Simulation summary

| formula | symmetry | case | functional | theoretical smallest direct gap [eV] | measured |
|---|---|---|---|---|---|
| CuAu-ordered Al$_{0.5}$Ga$_{0.5}$N | - | -2% (001) biaxial strain | HSE06@PBE | 4.280 | - |
| K$_{3}$S$_{4}$Sb | #36 | - | LDA | 1.926 | - |
| Al$_{2}$As$_{5}$Ga$_{5}$P$_{2}$ | #160 | - | RPBE | 0.780 | - |
| Ca$_{2}$O$_{6}$PbTi | #123 | - | PBEsol | 1.624 | - |
| SSb$_{6}$Se$_{4}$Te$_{4}$ | - | atomically thin sheet | LDA | 0.963 | - |
| PbMgS2 | I4/mcm | - | PBE0 | 0.876 | - |
| ordered Sn$_{0.5}$Ge$_{0.5}$O$_{2}$ | #65 | (001) biaxial strain, ε$_{∥}$ = +2%, ε$_{⊥}$ = 0 | HSE06@PBE | 1.965 | - |
| O$_{4}$SiTi | #5 | +1% (001) biaxial strain | LDA | 3.664 | - |
| SnSSe | P-3m1 | - | LDA | 1.053 | - |
| AlInN$_{3}$Sc | #12 | -2.4% (100) biaxial strain | LDA | 2.543 | - |
| Ga2ScN3 | P63mc | - | PBE | 2.080 | - |
| 8H-SZn | #186 | under uniaxial strain of -0.75% in the [0001] direction | PBE | 2.041 | unstrained SZn (8H, P63mc): band gap = 3.83 eV |